Calculated properties

B3LYP-D4/C-PCM predicts that the aqueous cleavage of the Si-Si bond of SiH(OSiH3)(SiH3)-SiH3 (a cluster model of silicon's native oxide) by acid hydrolysis with H3O⁺ (3 further explicit waters, etchant at 1 mol/L, direct path with no adduct) (remark: this method missed its lab check; probably too high, as the hydronium must stay beside the bond) has a ΔG at 25 °C from the lower to the upper of the two points defining the ωB97M-V barrier of 179.3 kJ/mol.
B3LYP-D4/C-PCM predicts that H3O⁺-assisted Si–O bond scission of Si(OH)2F-OH by aqueous H3PO4 (microsolvated by 3 additional H2O, c(preassociated etchant) = 1 mol/L, associative path) (remark: this method missed its lab check) has a ΔG at 25 °C from the lower to the upper of the two points defining the ωB97M-V barrier of 38.1 kJ/mol.
B3LYP-D4/C-PCM predicts that Si-N bond breaking in silicon oxynitride (modeled by the cluster Si(OSiH3)(NH2)2-NHSiH3) by H2O with assistance from NH3 in aqueous solution (3 added explicit waters, c(etchant) = 1 mol/L, along the associative path) (remark: this method missed its lab check; probably overstates the barrier, as another protonated group would leave first; ωB97M-V's Si-N barriers are far below those from measured etch rates) has a ΔG at 25 °C from the lower to the upper of the two points defining the ωB97M-V barrier of 51.0 kJ/mol.
B3LYP-D4/C-PCM predicts that the Ge–Si oxidation reaction between ClO⁻ and the GeH2(OH)–SiH3 molecular cluster model of SiGe in aqueous solution (with 3 extra water molecules treated explicitly, 1 mol L⁻¹ etchant, oxidation via a multistep mechanism) (remark: this method missed its lab check; only the oxidant's O transfer was searched, and its Cl transfer may be much faster; ωB97M-V's barriers for Ge and SiGe are far above those from measured etch rates) has a ΔG at 25 °C from the lower to the upper of the two points defining the ωB97M-V barrier of 51.4 kJ/mol.